Computed values

* Sc$_6$TeS$_{12}$ (R$\bar{3}$): SevenNet-0 (machine-learned potential) lowest optical phonon at the zone centre (negative if imaginary) 75.72 cm⁻¹
* ordered GeTeS$_{0.25}$Se$_{0.75}$ (Cm): rVV10 volume 27.7 Å³/atom
* Cu$_2$ZnPbSe$_4$ (I$\bar{4}$): r2SCAN volume 23.9 Å³/atom
* RbSnInBr$_4$Cl$_2$ (C2), biaxially strained by -2.4% in the (001) plane: PBEsol mean electronic relative permittivity 3.412, long-wavelength refractive index (mean over directions) 1.847
* PdSbSe (Pmn2$_1$): r2SCAN density of states within about 0.2 eV of the Fermi level 0.482 states/eV per atom, Drude plasma energy (mean over directions) 4.151 eV, resistivity times mean free path, ρλ (mean over directions) 16.68 10⁻¹⁶ Ω m²
* HfTi$_2$Pt$_4$Sb$_4$ (I$\bar{4}$2m): PET-MAD-S 1.6 (machine-learned potential) lowest optical phonon at the zone centre (negative if imaginary) 68.09 cm⁻¹, mean lattice thermal conductivity at 300 K 4.979 W/(m K), lattice thermal conductivity across the c axis at 300 K 5.009 W/(m K), lattice thermal conductivity along the c axis at 300 K 4.919 W/(m K), mean lattice thermal conductivity at 300 K with a single isotope of each element 5.002 W/(m K)
* NaGaAs (C2/m), biaxially strained by -1% in the (001) plane: LDA (remark: doubtful: the gap is so narrow that the bands may be crossed or inverted) theoretical band gap 0.08 eV
* TaGe (P-6m2): PBEsol lowest optical phonon at the zone centre (negative if imaginary) 146.5 cm⁻¹
* ordered Hg$_{0.5}$Zn$_{0.5}$S (Cm): HSE06 volume 22.7 Å³/atom
* Ba3Sc4O9 (R-3): PBEsol (remark: without LO-TO splitting) highest zone-center phonon frequency 717 cm-1
* Cd4HgSTe4 (R3m): r2SCAN formation energy -0.51 eV/atom
* CaInAlCl$_2$F$_4$ (C2): HSE06 formation energy -2.85 eV/atom
* L21 TiCo$_2$Al, (001) biaxial strain, ε$_∥$ = +3.6%, ε$_⊥$ = 0: SevenNet-0 (machine-learned potential) energy relative to the unstrained cell 31.48 meV/atom, mean in-plane stress, positive in tension 10.46 GPa
* Ga6P2AsSb3 (P3m1), +3.6% uniaxial strain along [0001], other dimensions held: r2SCAN lowest optical phonon at the zone centre (negative if imaginary) 34.99 cm⁻¹
* RbHg$_2$InSe$_4$ (I222), cell parameters taken from CsHg$_2$InSe$_4$: PBEsol lowest optical phonon at the zone centre (negative if imaginary) 25.79 cm⁻¹, mean electronic relative permittivity 6.081, long-wavelength refractive index (mean over directions) 2.466
* TaNb$_2$N$_3$ (P4/mmm): r2SCAN (remark: doubtful: the cell and its end members may not have kept one structure) energy of mixing from NbN and TaN in the Pm-3m structure -4.819 meV/atom
* ZrMoTi2Si4 (Pm): r2SCAN formation energy -0.68 eV/atom
* Ca2Au2PAs (P3m1), at 4 GPa: PBEsol volume 19.8 Å³/atom
* Pb$_3$Zn$_2$S$_5$ (C2/m): PBEsol (remark: without LO-TO splitting) highest zone-center phonon frequency 349 cm-1
* Cd2Zn4S3Se3 (P3m1): PET-MAD-S 1.6 (machine-learned potential) volume 23.0 Å³/atom
* PtGe2 (Fm-3m): SCAN formation energy -0.49 eV/atom
* CdHgSeTe (P-6m2): optB88-vdW volume 35.2 Å³/atom
* α-PbO2-type GeO$_2$, [001]–[010] shear strain: +3.6%: LAK theoretical band gap 2.98 eV; vs experiment: unstrained GeO2 (rutile, P42/mnm): band gap 4.68 eV
* InGa$_5$NPAs$_4$ (Pmm2): PBEsol shear modulus (Hill average) 44.74 GPa, Young's modulus (Hill average) 112.8 GPa, Poisson's ratio (Hill average) 0.261, Vickers hardness (empirical estimate) 6.755 GPa, longitudinal speed of sound in a polycrystal 5.068 km/s, transverse speed of sound in a polycrystal 2.884 km/s
* Ta2VN3 (Cm): r2SCAN density of states within about 0.2 eV of the Fermi level 0.060 states/eV per atom
* ZrCuZn$_2$ (F$\bar{4}$3m): PET-OMAD-S (machine-learned potential) formation energy -0.24 eV/atom
* Nb$_2$MoS$_5$Se (Cm): r2SCAN+D3(BJ) density of states within about 0.2 eV of the Fermi level 0.292 states/eV per atom
* LiNbIrGa (F-43m): PBEsol+DMFT largest lasting moment of a d shell in the paramagnet 0.062 μB, largest instantaneous moment of a d shell 1.710 μB
* K$_2$PdO$_2$ (Cmc2$_1$): MS-B86bl (remark: doubtful) mean electron effective mass 2.21 m_e
* Fr$_2$K$_3$I$_2$Br$_3$ (C2/m): PET-MAD-S 1.6 (machine-learned potential) volume 47.1 Å³/atom
* Ti2MoSn (P4/mmm): r2SCAN density 7.473 g/cm³, mean distance to the nearest neighbour 2.788 Å, lattice constant a 3.356 Å, lattice constant c 6.126 Å, mean distance from the Mo site to its 14 nearest neighbours 2.967 Å
* CsSnCl$_2$Br (Cm): PBEsol lowest optical phonon at the zone centre (negative if imaginary) 36.23 cm⁻¹